1. isolated slab with 5 metal-atom layers built from bulk ferroelectric Pca21 ZrO₂ in the (101) orientation, bare slab, polar direction along c: one-shot HSE06 on r²SCAN+rVV10 orbitals and geometries (remark: not checked against measurements) bulk energy of the parent phase with respect to monoclinic P21/c bulk 62.4 meV per cation